Simulation summary

1. GeHgSe (P3m1, no. 156), positive charge carriers (holes): r2SCAN + SOC (remark: The undoped crystal's own electrons and holes change the coefficient by 10 μV/K or more up to 10¹⁹ per cm³ at 300 K, up to 10²⁰ at 600 K and up to 10²⁰ at 900 K, and the second set's often at heavier doping and lower temperature too. Those values, of which some even have their sign reversed, hang on the gap, and on giving electrons and holes the same relaxation time. r2SCAN usually makes a gap too narrow. HSE06 gives these bands a gap of 0.20 eV) Seebeck coefficient (1e+18 cm⁻³ doping, 300 K) 27 μV K⁻¹, Seebeck coefficient (1e+19 cm⁻³ doping, 300 K) 212 μV K⁻¹, Seebeck coefficient (1e+20 cm⁻³ doping, 300 K) 93 μV K⁻¹, Seebeck coefficient (1e+21 cm⁻³ doping, 300 K) 20 μV K⁻¹
2. orthorhombic CsPbCl3 (Pnma): r2SCAN+rVV10 mean on-site force constant Φii of Cs 22 N/m, mean on-site force constant Φii of Pb 77 N/m, mean on-site force constant Φii of Cl 34 N/m